TaNiSi [#216] (ε<sub>biax</sub> = +2% in the (001) plane) was studied in WC, where its DOS within ~0.2 eV of E<sub>F</sub> equals 0.756 states/eV per atom and its average Fermi velocity equals 3.718 10⁵ m/s.
Within r²SCAN+rVV10, rhombohedral LaFeO3 [R-3c] (remark: doubtful: the average over energy may be far from the value at the Fermi level itself, and can even change the other way) is found to have a DOS within ~0.2 eV of E<sub>F</sub> of 0.220 states/eV per atom.
Within MS-B86bl, SrLaAg<sub>2</sub>Ga<sub>2</sub> [#164] (uniaxial strain ε = -1.2% along [11-20]) is found to have a DOS within ~0.2 eV of E<sub>F</sub> of 0.847 states/eV per atom, a ΔE vs. the undeformed cell of 2.757 meV per atom and an applied uniaxial stress (σ > 0 for tension) of -1.380 GPa.
Within r²SCAN+rVV10, Ti3Ru [Cmcm] is found to have a DOS within ~0.2 eV of E<sub>F</sub> of 0.890 states/eV per atom.
Within HSE06 hybrid DFT, TaRh [#62] is found to have a DOS within ~0.2 eV of E<sub>F</sub> of 0.303 states/eV per atom.
Within rVV10, Sn<sub>7</sub>C [#8] is found to have a DOS within ~0.2 eV of E<sub>F</sub> of 0.272 states/eV per atom.
Nb<sub>3</sub>Al<sub>5</sub>As [#5] was studied in r²SCAN+SOC, where its DOS within ~0.2 eV of E<sub>F</sub> equals 0.310 states/eV per atom.
Within HISS, Fe<sub>4</sub>Pt<sub>5</sub> [#139] is found to have a DOS within ~0.2 eV of E<sub>F</sub> of 0.248 states/eV per atom, a degree of spin polarisation around E<sub>F</sub> of -31.88 % and a maximum site-projected spin moment of 3.580 Bohr magnetons.
VCrC [#156] (keeping the HfCrC lattice) was studied in HSE12, where its DOS within ~0.2 eV of E<sub>F</sub> equals 0.604 states/eV per atom and its average Fermi velocity equals 3.561 10⁵ m/s.
LiSrZnF<sub>6</sub> [#149] was studied in vdW-DF-cx (remark: doubtful: a missing or small moment may come from starting with too little spin, or none), where its DOS within ~0.2 eV of E<sub>F</sub> equals 1.057 states/eV per atom.
Within r2SCAN meta-GGA, BaCoNiP<sub>2</sub> [#119] is found to have a DOS within ~0.2 eV of E<sub>F</sub> of 0.576 states/eV per atom, a degree of spin polarisation around E<sub>F</sub> of 13.40 % and a maximum site-projected spin moment of 1.126 Bohr magnetons.
VSnS3Se [Pm] was studied in DFT-LDA (remark: doubtful: it relaxed to a cell whose proportions differ from the given one's by over 8%), where its DOS within ~0.2 eV of E<sub>F</sub> equals 0.560 states/eV per atom and its maximum site-projected spin moment equals 0.000 Bohr magnetons.